{"formula": "SiCl4 adsorbed on Si-terminated ZrSi2(021) (axes c < a < b)", "xc": "rev-vdW-DF2", "remark": "this method missed its lab check on binding energies", "harmonic free energy of adsorption at 10 Pa and 200 °C [eV]": 0.81, "harmonic free energy of adsorption at 10 Pa and 300 °C [eV]": 1.04, "harmonic free energy of adsorption at 10 Pa and 400 °C [eV]": 1.27}
{"formula": "Sc(Me-amd)3 adsorbed on Sc/Si-terminated ScSi(010) (axes c < a < b)", "case": "Me-amd: N,N'-dimethylacetamidinate", "xc": "r²SCAN+rVV10//rev-vdW-DF2", "remark": "the same calculation in rev-vdW-DF2 missed its lab check on binding energies", "harmonic free energy of adsorption at 10 Pa and 200 °C [eV]": -2.32, "harmonic free energy of adsorption at 10 Pa and 300 °C [eV]": -1.93, "harmonic free energy of adsorption at 10 Pa and 400 °C [eV]": -1.54}
{"formula": "CH3NCH2* on Co/Si-terminated CoSi2(110)", "xc": "optB88-vdW//rev-vdW-DF2", "remark": "the same calculation in rev-vdW-DF2 missed its lab check on binding energies", "harmonic free energy of adsorption at 10 Pa and 200 °C [eV]": -0.64, "harmonic free energy of adsorption at 10 Pa and 300 °C [eV]": -0.37, "harmonic free energy of adsorption at 10 Pa and 400 °C [eV]": -0.11}
{"formula": "MeCpH(ads) on Rh(100)", "case": "MeCpH: 1-methylcyclopentadiene", "xc": "RPBE//rev-vdW-DF2", "remark": "the same calculation in rev-vdW-DF2 missed its lab check on binding energies", "harmonic free energy of adsorption at 10 Pa and 200 °C [eV]": 0.43, "harmonic free energy of adsorption at 10 Pa and 300 °C [eV]": 0.72, "harmonic free energy of adsorption at 10 Pa and 400 °C [eV]": 1.01}
{"formula": "CH3CH2CH3(ads) on NiAl(100) with Al termination", "xc": "r²SCAN+rVV10//rev-vdW-DF2", "remark": "the same calculation in rev-vdW-DF2 missed its lab check on binding energies", "harmonic free energy of adsorption at 10 Pa and 200 °C [eV]": 0.77, "harmonic free energy of adsorption at 10 Pa and 300 °C [eV]": 0.98, "harmonic free energy of adsorption at 10 Pa and 400 °C [eV]": 1.18}
{"formula": "cyclo-[CH2CH2CH2CH2CH2] on Si-terminated Mo5Si3(110)", "xc": "r²SCAN+rVV10//rev-vdW-DF2", "remark": "the same calculation in rev-vdW-DF2 missed its lab check on binding energies", "harmonic free energy of adsorption at 10 Pa and 200 °C [eV]": 0.66, "harmonic free energy of adsorption at 10 Pa and 300 °C [eV]": 0.89, "harmonic free energy of adsorption at 10 Pa and 400 °C [eV]": 1.12}
{"formula": "SiH4 adsorbed on the TiSi2 (131) facet terminated by silicon and titanium (C54 structure, a axis shortest, c axis longest)", "xc": "rev-vdW-DF2", "remark": "this method missed its lab check on binding energies; some starts fell apart, so it may be short-lived", "harmonic free energy of adsorption at 10 Pa and 200 °C [eV]": 0.03, "harmonic free energy of adsorption at 10 Pa and 300 °C [eV]": 0.26, "harmonic free energy of adsorption at 10 Pa and 400 °C [eV]": 0.49}
{"formula": "Al(Me-amd)(CH3)2 adsorbed on Al/Ir-terminated IrAl(110)", "case": "Me-amd: N,N'-dimethylacetamidinate", "xc": "rev-vdW-DF2", "remark": "this method missed its lab check on binding energies", "harmonic free energy of adsorption at 10 Pa and 200 °C [eV]": -0.26, "harmonic free energy of adsorption at 10 Pa and 300 °C [eV]": 0.08}
{"formula": "MoO2I2 adsorbed on tetragonal MoSi2(110) with mixed Mo/Si termination", "xc": "rev-vdW-DF2", "remark": "this method missed its lab check on binding energies", "harmonic free energy of adsorption at 10 Pa and 200 °C [eV]": -3.04, "harmonic free energy of adsorption at 10 Pa and 300 °C [eV]": -2.75, "harmonic free energy of adsorption at 10 Pa and 400 °C [eV]": -2.47}
{"formula": "cyclo-C(CH2)CHCHCHCH_ads at the Ir(100) surface", "xc": "RPBE//rev-vdW-DF2", "remark": "the same calculation in rev-vdW-DF2 missed its lab check on binding energies", "harmonic free energy of adsorption at 10 Pa and 200 °C [eV]": -1.19, "harmonic free energy of adsorption at 10 Pa and 300 °C [eV]": -0.89, "harmonic free energy of adsorption at 10 Pa and 400 °C [eV]": -0.59}
{"formula": "HI(ads) on Ni2Al3(10-11) with Al termination", "xc": "optB88-vdW//rev-vdW-DF2", "remark": "the same calculation in rev-vdW-DF2 missed its lab check on binding energies; some starts fell apart, so it may be short-lived", "harmonic free energy of adsorption at 10 Pa and 200 °C [eV]": 0.57, "harmonic free energy of adsorption at 10 Pa and 300 °C [eV]": 0.78, "harmonic free energy of adsorption at 10 Pa and 400 °C [eV]": 0.99}
{"formula": "PH3 on the (101) face of Al/Cu-terminated θ-CuAl2", "xc": "rev-vdW-DF2", "remark": "this method missed its lab check on binding energies", "harmonic free energy of adsorption at 10 Pa and 200 °C [eV]": 0.55, "harmonic free energy of adsorption at 10 Pa and 300 °C [eV]": 0.77, "harmonic free energy of adsorption at 10 Pa and 400 °C [eV]": 0.99}
{"formula": "AlCl3/Ni(111) adsorption system", "xc": "r²SCAN+rVV10//rev-vdW-DF2", "remark": "the same calculation in rev-vdW-DF2 missed its lab check on binding energies; some starts fell apart, so it may be short-lived", "harmonic free energy of adsorption at 10 Pa and 200 °C [eV]": -1.03, "harmonic free energy of adsorption at 10 Pa and 300 °C [eV]": -0.78, "harmonic free energy of adsorption at 10 Pa and 400 °C [eV]": -0.55}
{"formula": "AlCp adsorbed on Al-terminated D023-ZrAl3(110)", "xc": "optB88-vdW//rev-vdW-DF2", "remark": "the same calculation in rev-vdW-DF2 missed its lab check on binding energies", "harmonic free energy of adsorption at 10 Pa and 200 °C [eV]": -0.48, "harmonic free energy of adsorption at 10 Pa and 300 °C [eV]": -0.24, "harmonic free energy of adsorption at 10 Pa and 400 °C [eV]": -0.01}
{"formula": "Al(CH3)I2 on η2-CuAl(001) with mixed Al/Cu termination (cell axes ordered b < c < a)", "xc": "rev-vdW-DF2", "remark": "this method missed its lab check on binding energies", "harmonic free energy of adsorption at 10 Pa and 200 °C [eV]": -0.91, "harmonic free energy of adsorption at 10 Pa and 300 °C [eV]": -0.63, "harmonic free energy of adsorption at 10 Pa and 400 °C [eV]": -0.36}
{"formula": "Pt(CH2CHCH2)2 adsorbed on Pt(111)", "xc": "rev-vdW-DF2", "remark": "this method missed its lab check on binding energies", "harmonic free energy of adsorption at 10 Pa and 200 °C [eV]": -1.80, "harmonic free energy of adsorption at 10 Pa and 300 °C [eV]": -1.50, "harmonic free energy of adsorption at 10 Pa and 400 °C [eV]": -1.20}
{"formula": "CH2CCH2* on Hf/N-terminated HfN(100)", "xc": "rev-vdW-DF2", "remark": "this method missed its lab check on binding energies", "harmonic free energy of adsorption at 10 Pa and 200 °C [eV]": -0.71, "harmonic free energy of adsorption at 10 Pa and 300 °C [eV]": -0.45, "harmonic free energy of adsorption at 10 Pa and 400 °C [eV]": -0.19}
{"formula": "CH2CNH adsorbed on Al/Ru-terminated RuAl(110)", "xc": "optB88-vdW//rev-vdW-DF2", "remark": "the same calculation in rev-vdW-DF2 missed its lab check on binding energies", "harmonic free energy of adsorption at 10 Pa and 200 °C [eV]": -1.08, "harmonic free energy of adsorption at 10 Pa and 300 °C [eV]": -0.79, "harmonic free energy of adsorption at 10 Pa and 400 °C [eV]": -0.51}
{"formula": "SiH2F2* on Si/Ti-terminated Ti5Si3(0001)", "xc": "rev-vdW-DF2", "remark": "this method missed its lab check on binding energies; the program warned about an electronic state", "harmonic free energy of adsorption at 10 Pa and 200 °C [eV]": -1.04, "harmonic free energy of adsorption at 10 Pa and 300 °C [eV]": -0.78, "harmonic free energy of adsorption at 10 Pa and 400 °C [eV]": -0.51}